First-principles data

| crystal | system | theory | remark | reacting Hf-O distance at the transition state [Å] | reacting Cl-Hf distance at the transition state (shorter of two) [Å] | TS Cl···Hf distance, longer reacting contact [Å] |
|---|---|---|---|---|---|---|
| amorphous HfO2 with 6.7 OH/nm² | reaction HfCl4 → HfCl3* + Cl* at a full inhibitor layer of phenylphosphonic acid (bound by PhPO3H2 + OH* → PC6H5O3* + H* + H2O; 3.3 per nm²), less one molecule per cell,, cell footprint 1.19 nm² | r2SCAN+rVV10 | one patch of a glass that a learned potential made | 3.09 | 2.41 | 4.65 |